Computed values

a-In–Ga–Zn–O with cation ratio In:Ga:Zn = 5:1:3, Zn atom (bonded to 5 O at 2.01 to 2.23 Å), pristine, quenched model 5; LAK on r2SCAN geometries (remark: such values missed their lab check; a learned potential made the glass); C_Q(⁶⁷Zn) 9.2 MHz
a-In–Ga–Zn–O with cation ratio In:Ga:Zn = 1:2:1, O atom (neighbours In at 2.12 Å (which has 5 O), In at 2.18 Å (5 O), In at 2.19 Å (5 O), In at 2.23 Å (6 O); 2.71 Å from the defect) at an O vacancy (charge +2; the missing O was bonded to 2 In, 1 Ga and 1 Zn; nearest metals In at 2.3 Å, In at 2.5 Å, Ga at 2.5 Å, Zn at 2.5 Å and In at 3.3 Å), 1 eV smearing, energy calibration from the experimental ZnO peak position; LAK with a full core hole on r2SCAN geometries (remark: such values missed their lab check; a learned potential made the glass); O K-edge onset energy (σ = 0.25 Mb) 531.26 eV; E_centroid (O K-edge XAS, 528–548 eV) 538.13 eV; O K-edge XAS peak position (1st of 3 peaks) 532.5 eV; position of the 2nd of 3 oxygen K-edge absorption peaks 533.8 eV; O K-edge XANES peak position (peak 3 of 3) 541.1 eV